LiTlRhF₆ [Cmm2] was studied in r2SCAN, where its formation energy equals -2.12 eV per atom. Li₆Ni₂O₇ [P-1] was studied in r²SCAN+U, where its formation energy equals -1.63 eV per atom. Within r2SCAN, Mo₂CrIr₅ [Amm2] is found to have a formation energy of -0.29 eV per atom. Within r²SCAN+U, Na3CeBr6 [C2] is found to have a formation energy of -1.97 eV per atom. La3In2Sn [P-3m1] was studied in r2SCAN, where its formation energy equals -0.70 eV per atom. LuCu3S3 [R-3] was studied in r2SCAN, where its formation energy equals -0.98 eV per atom. YScO2S [P4mm] was studied in r2SCAN, where its formation energy equals -3.39 eV per atom. Within r²SCAN+rVV10, C34H42Si4 [P-1] is found to have a formation energy of -0.03 eV per atom. NaLuSe₂ [R-3m] was studied in r²SCAN+rVV10, where its formation energy equals -1.93 eV per atom. Within r²SCAN+rVV10, C24H34N4O6 [P-1] is found to have a formation energy of -0.30 eV per atom. Within r2SCAN, La₂Al [Pnma] is found to have a formation energy of -0.31 eV per atom. Within r²SCAN+U, Tl₃Cu₂CrF₉ [C2/m] is found to have a formation energy of -2.16 eV per atom. C₂₀H₁₃NO₂ [P2₁] was studied in r²SCAN+rVV10, where its formation energy equals -0.06 eV per atom. Within r2SCAN, Ca₂Ag₃GaAl₄ [P-4m2] is found to have a formation energy of -0.29 eV per atom. Within r²SCAN+U, Cs₂Ni₃PdF₁₂ [R-3m] is found to have a formation energy of -2.30 eV per atom. Li6Ce2UN6 [P-31m] was studied in r2SCAN, where its formation energy equals -1.16 eV per atom. Within r²SCAN+U, FeV(PO₄)₂ [P1] is found to have a formation energy of -2.34 eV per atom. Within r²SCAN+rVV10, FeIn2Te3Se [P1] is found to have a formation energy of -0.36 eV per atom. TlIr(PO₄)₂ [C2/m] was studied in r2SCAN, where its formation energy equals -1.70 eV per atom. Within r²SCAN+rVV10, Cs₂NaAsS₄ [C2/m] is found to have a formation energy of -1.04 eV per atom. Fr2AgNbS4 [Fddd] was studied in r²SCAN+rVV10, where its formation energy equals -1.20 eV per atom. Within r²SCAN+U, Fr2KNiF6 [I4/mmm] is found to have a formation energy of -2.63 eV per atom. K2LiUSe4 [P2/m] was studied in r²SCAN+rVV10, where its formation energy equals -1.45 eV per atom. Within r²SCAN+rVV10, CaSn₃Br₈ [R-3m] is found to have a formation energy of -1.16 eV per atom. Zr₂GaGe₃ [Amm2] was studied in r2SCAN, where its formation energy equals -0.64 eV per atom. CuAuZn₂ [I-4m2] was studied in r2SCAN, where its formation energy equals -0.17 eV per atom. Rb₃AgMn₂Br₈ [P-3m1] was studied in r²SCAN+U+rVV10, where its formation energy equals -1.42 eV per atom. LiBaGdS₃ [C2/m] was studied in r2SCAN, where its formation energy equals -2.21 eV per atom. Within r2SCAN, Li₄Er₃TmS₈ [R-3m] is found to have a formation energy of -2.14 eV per atom. GaZrSe [I4/mmm] was studied in r2SCAN, where its formation energy equals -1.07 eV per atom. Within r²SCAN+U, CuPtGaO₄ [Imma] is found to have a formation energy of -1.21 eV per atom. Within r²SCAN+rVV10, RbK₂Te₃ [Cmcm] is found to have a formation energy of -0.94 eV per atom.